DFT results

Task: estimate the PET-MAD-S 1.6 (machine-learned potential) result for Ag1 In1 O8 Te2 (#12) (under biaxial strain of +1.5% in the (001) plane) (remark: doubtful: it relaxed to a cell whose proportions differ from the given one's by over 8%).
Answer: volume 16.2 Å³/atom

Task: estimate the DFT-LDA result for Al3 Ir2 Sc1 (#191).
Answer: volume 15.7 Å³/atom